Simulation summary

Calculations on ZrMoS₄ (P6̄m2, hexagonal) with PW91 (remark: doubtful) yield an electronic density of states near the Fermi level (within about 0.2 eV) of 0.165 states/eV per atom.
Calculations on MgZnO2 (Cm) (Cm order with 44% unlike pairs) with WC yield a heat of formation of -2.12 eV/atom.
With LDA, we obtain for Hf₃NbFe₈ (P3m1, trigonal) (spins ferromagnetic) a net magnetic moment μ of 0.88 μB per atom.
With GGA-PBEsol, we obtain for YSc₃AlInN₆ (Pmm2, orthorhombic) a hole effective mass (harmonic mean over directions) of 0.441 m_e.
Calculations on Pb₃ZrSn₂O₉ (P4mm, tetragonal) with HSE06 yield a computed smallest direct gap of 3.870 eV.
With LAK, we obtain for Ir₂PtNiGe₄ (Pm, monoclinic) (remark: doubtful: it includes the strain energy of another functional's geometry) a heat of formation of -0.36 eV/atom.
Calculations on BaSrO₂ (P4/mmm, tetragonal) with r²SCAN yield a lowest ω_opt(Γ) (< 0 if imaginary) of -52.77 cm⁻¹.
With r²SCAN, we obtain for Ga₂PSb (R3m, rhombohedral) a unit cell dimension a of 4.099 Å, a lattice parameter c of 20.16 Å, a density ρ of 4.963 g/cm³ and a mean nearest-neighbour (NN) spacing of 2.438 Å.
Calculations on Mn2ZrSnO6 (R3) with LDA+U yield a computed smallest direct gap of 2.201 eV.
With revPBE, we obtain for AgMg₄As₃ (P6̄m2, hexagonal) a heat of formation of -0.21 eV/atom.
Calculations on Cs₂AuO₄ (I4/mmm, tetragonal) with GGA-PBEsol yield a density ρ of 6.950 g/cm³, a mean nearest-neighbour (NN) spacing of 2.265 Å, a unit cell dimension a of 4.160 Å, a lattice parameter c of 14.54 Å and a mean first-shell distance at the O site of 2.030 Å.
With GGA-PBEsol, we obtain for VTi₂NiSi₄ (Pm, monoclinic) (remark: doubtful: it includes the strain energy of another functional's geometry) a heat of formation of -0.52 eV/atom.